Simulation summary

Within DFT-PBEsol, Zr on the Ti site (Zr_Ti) in K2TiBr4I2 (C2/m) (substitution level 1/4) is found to have a theoretical largest energy gap near the Fermi level of 1.318 eV and a theoretical E_gap (HOMO-LUMO) of 1.318 eV. Within rVV10, Bi substituting for Se (site 1 of 4) in VSe2 (P-6m2) (1 in 24) is found to have a lattice parameter along the a axis of 3.411 angstrom, a unit-cell parameter c of 25.08 angstrom, an average nearest-neighbor distance at the 3-coordinate dopant site of 2.946 angstrom and a volumetric strain based on volume per atom of 0.952 %. Within HISS, a neutral Sn vacancy (site 3 of 3) in Sn3Ge7Si6 (Cm) (32-atom cell) is found to have a N(E) within ~0.4 eV of EF of 0.093 states/eV per atom. Within SCAN+rVV10, Ca3MgLa2Pt4 (C222) is found to have an atomic volume of 23.8 A^3/atom. Au3Sn4(100) surface (C2/m) (7.5-Å-thick slab) was studied in DFT-HSE06 (remark: doubtful: it includes the strain energy of another functional's geometry), where its surface energy σ equals 0.74 J/m². Within DFT-r2SCAN, a neutral missing Sc atom (V_Sc) in Sc2In2GaN5 (R-3m) (periodic cell with 30 atoms) is found to have a mean outward NN displacement Δr around the defect of 0.147 angstrom and a maximum host-atom displacement of 0.164 angstrom. Within DFT-PBEsol, a neutral missing Ca atom (V_Ca) in Ca2Pt3AgGe4 (P-4m2) (periodic cell with 30 atoms) is found to have a N(E) within ~0.4 eV of EF of 0.453 states/eV per atom. Within HSE03, the (100) surface of YPt2Cu (I4/mmm) (8.2 Å film) is found to have a workfunction of 3.58 eV. Within DFT-r2SCAN, NiNbGe2(100) surface (P4/nmm) (11.0-Å-thick slab) is found to have a net spin moment of 0.17 μB/atom. Within DFT-PBEsol, a neutral missing C atom (V_C) in Ti4C2PSe (P-6m2) (periodic cell with 32 atoms) is found to have a N(E) within ~0.4 eV of EF of 0.449 states/eV per atom. Within DFT-HSE06, Cd3Hg2S3Se2(100) surface (C2) (4.7-Å-thick slab) is found to have a mean nearest-neighbour (NN) spacing of 2.400 angstrom, a distance between the top and bottom atomic planes of the slab of 3.984 angstrom and a shortest interatomic distance d_min of 2.344 angstrom. Within DFT-r2SCAN, La4PtNiPd2 (Pmm2) is found to have a polycrystalline transverse sound velocity of 1.468 km s⁻¹ and a θD from elastic constants of 169.1 K. Zr3S2Se4 (C2/m) was studied in vdW-DF, where its theoretical band-gap energy equals 0.47 eV. ScPt4Al3 (R-3m) was studied in DFT-PBEsol, where its lowest ω_opt(Γ) (< 0 if imaginary) equals 62.92 cm⁻¹. An ultrathin sheet of LiAlP2S6 (C2/c) (1-layer slab) was studied in PET-OMat-S+D3(BJ) (machine-learned potential), where its cleavage energy Ecl equals 0.30 J/m². Within DFT-r2SCAN, Cd on the Pd site (Cd_Pd) (next to 2 Fe, 2 Mn, 6 Ni and 2 Pd) in MnFePd2Ni4 (Pmm2) (substitution level 1/8) is found to have a N(E) within ~0.4 eV of EF of 0.537 states/eV per atom, a spin polarization ratio near the Fermi energy of -47.66 %, a total magnetic moment per cell of 41.49 μB and a largest on-site spin moment of 3.805 μB. Within DFT-r2SCAN, Co2AgCu(11-20) surface (R-3m) (5.2-Å-thick slab) is found to have a net spin moment of 0.97 μB/atom. A neutral missing O atom (V_O) in portlandite (CaH2O2) (periodic cell with 45 atoms) was studied in DFT-r2SCAN, where its mean outward NN displacement Δr around the defect equals -0.950 angstrom and its maximum host-atom displacement equals 0.950 angstrom. Within DFT-r2SCAN, a neutral Cs vacancy in CsUZrTe5 (Pmma) (32-atom cell) is found to have a N(E) within ~0.4 eV of EF of 0.584 states/eV per atom, a spin polarization ratio near the Fermi energy of 49.81 %, a total magnetic moment per cell of 9.123 μB and a largest on-site spin moment of 2.324 μB. Within PET-OMat-S+D3(BJ) (machine-learned potential), a neutral missing Ru atom (V_Ru) in RuAgF6 (R-3) (supercell size: 32 atoms, reference: pure elements) is found to have an E_form of 8.80 eV. A (010) film of IrCo (about 8 Å thick ({0001} on the underlying hexagonal axes), with Ni for the outermost Co) was studied in DFT-r2SCAN, where its N(E) within ~0.2 eV of EF equals 1.193 states/eV per atom, its spin polarization ratio near the Fermi energy equals -5.69 % and its largest on-site spin moment equals 1.968 μB. The (110) surface of RhCu (I41/amd) (11.7 Å film) was studied in DFT (LDA) (remark: doubtful: it includes the strain energy of another functional's geometry), where its surface energy σ equals 2.77 J/m². Within DFT-r2SCAN, Ti on the Ca site (Ti_Ca) in scheelite-type CaMoO4 (substitution level 1/4) is found to have a ΔE_sub of 2.90 eV. Sr2AuZn3 (Imm2) was studied in DFT-r2SCAN, where its atomic volume equals 25.1 A^3/atom.